Simulation summary

- B-substituted diamond (Fd-3m, B/(B+C) = 1.56%, B content 2.8×10²¹ cm⁻³), non-SOC calculation, ordered array of neutral impurities, host at its undoped r2SCAN lattice constants: HSE06 on r²SCAN geometries (remark: this method missed its lab check) optical hole mass with E_F shifted rigidly in the undoped host bands to give the same hole count 0.516 m_e, bare plasma energy for the same number of holes in the rigid bands of the undoped host 2.72 eV
- bulk SiGe (F-43m) in which 3.12% of the silicon sites are occupied by phosphorus (impurity density 7.3×10²⁰ cm⁻³), ordered alloy supercell, periodic charge-neutral doping, pristine r2SCAN lattice constants, SOC not included: HSE06 on r²SCAN geometries (remark: this method missed its lab check) optical mass m_opt of the unperturbed host bands filled to the same electron concentration 0.361 m_e, unscreened ħω_p (undoped host, rigid bands, same electron concentration) 1.67 eV